Calculated properties

According to HSE06, Cu2GaAlTe4 (space group I-4, tetragonal) has a ΔH_f of -0.47 eV per atom.